[TiO(C2H2O3)(OH)2]2- (solvent: water), distorted trigonal bipyramidal, singlet, ligand bound by 1 alcohol O and 1 carboxyl O; ligand, in any protonation state: glycolate by B3LYP-D4/C-PCM with no outer waters -> bond length from Ti to the ligand's alcohol O 1.953 Å, length of the bond between Ti and the carboxyl O of the ligand 2.171 Å, Ti–O bond length for the oxo ligand 1.690 Å, shortest Ti–OH bond length 1.922 Å, largest Ti–O(hydroxido) bond distance 1.944 Å